First-principles data

When Zn5MgS2Se4 in Cm, No. 8 (-0.5% uniaxial strain along [001]) is calculated with MACE-MPA-0 (machine-learned potential), the energy relative to the unstrained cell is 0.164 meV/atom and the uniaxial stress, positive in tension is -0.457 GPa.

When AlGaSeS in P3m1, No. 156 (-3% biaxial strain in the (0001) plane, other dimensions held) is calculated with r2SCAN+D3(BJ), the energy relative to the unstrained cell is 20.24 meV/atom and the mean in-plane stress, positive in tension is -4.869 GPa.

When BaPb2V6O18 in C2 (+3% shear strain between [001] and [010]) is calculated with PET-OMAD-S+D3(BJ) (machine-learned potential), the energy relative to the unstrained cell is 0.864 meV/atom and the shear stress is 0.633 GPa.

When SnLa2BaO6 in R3, No. 146 (-3% uniaxial strain along [0001]) is calculated with r2SCAN+SOC, the energy relative to the unstrained cell is 3.239 meV/atom and the uniaxial stress, positive in tension is -2.022 GPa.